Compound  Symmetry  System  Theory  Remark  ΔE_sub [eV]
InGa6P7  R3m  Pb substituting for Ga (site 1 of 6), 1 in 18  r²SCAN+rVV10  -  2.35
BiCu4Sn3  Pmm2  Cd_Bi center, 1-in-4 replacement  MACE-MPA-0 (machine-learned potential)  -  0.05
AlSc3Zn8  R3m  Sn_Al center, 1-in-4 replacement  PET-MAD-S 1.6 (machine-learned potential)  -  0.16
AgBaFTe  P4/nmm  Zn_Ag center, 1-in-8 replacement  r2SCAN  -  1.26
Cr2O6ScV  R3  Zn_Cr center (site 1 of 2), 1-in-8 replacement  r²SCAN+rVV10  doubtful: it includes the strain energy of another functional's geometry  1.30
In2NiY6  P-62m  Lu_Y center (14-fold site), 1-in-18 replacement  rev-vdW-DF2  doubtful: it includes the strain energy of another functional's geometry  0.02
WO3  P4/nmm  Re substituting for W, 1 in 8  LDA  doubtful: it includes the strain energy of another functional's geometry  1.91
O3SnSr  Imma  Ba_Sr center, 1-in-6 replacement  MS1  doubtful: it includes the strain energy of another functional's geometry  0.15
As2Ga3In3Sb4  Pmm2  Cd_Ga center (site 1 of 3), 1-in-6 replacement  PET-MAD-S 1.6 (machine-learned potential)  -  0.56
GdNbO4  C2/c  Mg_Nb center, 1-in-4 replacement  MACE-MPA-0 (machine-learned potential)  -  7.13
Y2Pt3PdGe4  C222  Ag substituting for Pt (4-fold site), 1 in 9  r2SCAN  -  1.39
La3Ni2O6  I4/mmm  N_O center (4-fold site), 1-in-18 replacement  r2SCAN  doubtful: the cells may be in different spin or electronic states, so their differences needn't come from the stated change  4.65